| Formula | Space group | Case | Method | Remark | Result |
|---|---|---|---|---|---|
| W3MoO12 | I4mm, no. 107 | under biaxial strain of +2.4% in the (001) plane | PBEsol | doubtful | strain energy 22.17 meV per atom |
| 3C-SiC | - | +3.6% uniaxial deformation along [110] | PBEsol+D3(BJ) | - | strain energy 17.81 meV per atom; uniaxial stress (+ tensile, − compressive) 15.02 GPa |
| MnFe2Ni | P4/mmm, no. 123 | +1% uniaxial deformation along [001] | CHGNet 0.3.0 (machine-learned potential) | - | strain energy 0.212 meV per atom; uniaxial stress (+ tensile, − compressive) 0.815 GPa |
| HfZrN2 | P4mm, no. 99 | under biaxial strain of +1% in the (001) plane | PET-MAD-S 1.6 (machine-learned potential) | - | strain energy 3.927 meV per atom; mean in-plane stress (negative in compression) 5.148 GPa |
| CdHgS2 | Pmm2 | -1% biaxial strain in the (100) plane | PET-OMat-S (machine-learned potential) | - | strain energy 1.346 meV per atom; mean in-plane stress (negative in compression) -0.817 GPa |
| Ga2AlAs3 | Imm2 | +1.6% uniaxial strain along [010], other dimensions held | PBEsol+D3(BJ) | - | strain energy 2.437 meV per atom; uniaxial stress (+ tensile, − compressive) 2.174 GPa |
| magnesite (MgCO3) | R-3c, no. 167 | +1.2% uniaxial deformation along [11-20] | PBE+D3 | - | strain energy 0.828 meV per atom; uniaxial stress (+ tensile, − compressive) 2.267 GPa |
| WMoO6 | P2_1/m, no. 11 | under biaxial strain of +2% in the (001) plane | PBE | - | strain energy 8.071 meV per atom; mean in-plane stress (negative in compression) 4.597 GPa |
| Li13Sn5 | P-3m1, no. 164 | -0.8% uniaxial deformation along [1-100] | PET-OMAD-S (machine-learned potential) | - | strain energy 0.184 meV per atom; uniaxial stress (+ tensile, − compressive) -0.418 GPa |
| IrCo2 | P-3m1, no. 164 | +2.4% strain along [0001], no Poisson relaxation | MACE-MPA-0 (machine-learned potential) | not the ground state | strain energy 9.238 meV per atom; uniaxial stress (+ tensile, − compressive) 9.552 GPa |
| W2MoO9 | Cmmm, no. 65 | under biaxial strain of -1% in the (001) plane | PBEsol | - | strain energy 4.796 meV per atom; mean in-plane stress (negative in compression) -4.782 GPa |
| BaCaMg4As4 | P2/m | -2.4% biaxial strain in the (001) plane, other dimensions held | PET-OMAD-S (machine-learned potential) | - | strain energy 10.82 meV per atom; mean in-plane stress (negative in compression) -3.082 GPa |
| TaWCo6 | P4/mmm, no. 123 | -3.6% uniaxial deformation along [110] | PET-OMat-S (machine-learned potential) | - | strain energy 18.88 meV per atom; uniaxial stress (+ tensile, − compressive) -14.84 GPa |
| AlB7N8 | Cmm2 | -0.5% uniaxial strain along [100] | MACE-MPA-0+D3(BJ) (machine-learned potential) | doubtful: it relaxed to a cell whose proportions differ from the given one's by over 8% | strain energy 0.399 meV per atom; uniaxial stress (+ tensile, − compressive) -2.484 GPa |
| ZrPtSi | Pnma, no. 62 | shear strain of +1.8% between the [001] and [010] directions | PBE | - | strain energy 1.851 meV per atom; shear stress 1.989 GPa |
| AgCu5Sn2 | Pm, no. 6 | (100)-plane biaxial strain: +3%, cell clamped out of plane | MACE-MPA-0 (machine-learned potential) | - | strain energy 16.38 meV per atom; mean in-plane stress (negative in compression) 5.211 GPa |
| FeCo2NiB2 | Cm | +2% biaxial strain in the (010) plane | PET-OMat-S (machine-learned potential) | - | strain energy 8.878 meV per atom; mean in-plane stress (negative in compression) 7.877 GPa |
| VNbO4 | I-4m2 | +1% biaxial strain in the (100) plane, other dimensions held | MACE-MPA-0 (machine-learned potential) | - | strain energy 2.480 meV per atom; mean in-plane stress (negative in compression) 3.013 GPa |
| Nb2AsP | Pc, no. 7 | under biaxial strain of +3% in the (001) plane | MACE-MPA-0 (machine-learned potential) | - | strain energy 29.89 meV per atom; mean in-plane stress (negative in compression) 9.130 GPa |
| Li3Cd | Fm-3m, no. 225 | +1.5% uniaxial deformation along [111] | PET-OMAD-S (machine-learned potential) | - | strain energy 0.525 meV per atom; uniaxial stress (+ tensile, − compressive) 0.642 GPa |
| rock-salt CsBr | Fm-3m | -1.5% biaxial strain in the (001) plane | MACE-MPA-0 (machine-learned potential) | - | strain energy 1.870 meV per atom; mean in-plane stress (negative in compression) -0.429 GPa |
| WO3 | P-42_1m, no. 113 | +0.5% uniaxial deformation along [110] | MACE-MPA-0 (machine-learned potential) | - | strain energy 0.162 meV per atom; uniaxial stress (+ tensile, − compressive) 0.829 GPa |
| 4H-ZnS | P6_3mc, no. 186 | under biaxial strain of +1.2% in the (0001) plane | PBEsol | - | strain energy 2.296 meV per atom; mean in-plane stress (negative in compression) 1.855 GPa |
| ZrNbCN | P4mm, no. 99 | +1.5% uniaxial deformation along [001] | PBE | doubtful | strain energy 4.469 meV per atom |